DFT results

r²SCAN+rVV10 gives tetragonal BaRbP in P-42_1m a calculated band gap of 0.93 eV.

r²SCAN+rVV10 predicts that orthorhombic AlSiCN in Pmn2_1 has a calculated band gap of 2.08 eV.

DD-r²SCANH with spin-orbit coupling gives ZnBe4Te5 in I-4 a calculated band gap of 2.81 eV.

r2SCAN predicts that trigonal ScHf3B2BiS in P3m1 has a calculated band gap of 0.00 eV.

HSE06 predicts that orthorhombic NO2F in Fdd2 has a calculated band gap of 6.62 eV.

HSE06 predicts that orthorhombic Ba3SiTe4Br2 in Cmc2_1 has a calculated band gap of 2.45 eV.

HSE06 gives rhombohedral PbLi4Te3 in R-3m a calculated band gap of 2.36 eV.

r2SCAN predicts that Al6WO12 in R-3 has a calculated band gap of 3.16 eV.

HSE06 predicts that Cu3Au3Ta2Te8 in R3m has a calculated band gap of 1.72 eV.

In experiments on PdSe2 (Pbca), the band gap is 0.4 eV (thermal gap). HSE06 gives orthorhombic PdSe2 in Pbca a calculated band gap of 0.59 eV.

PBEsol gives CsZnScS3 in Cmcm a calculated band gap of 2.01 eV.

HSE06 predicts that monoclinic CaLaPO4F2 in Cc has a calculated band gap of 7.40 eV.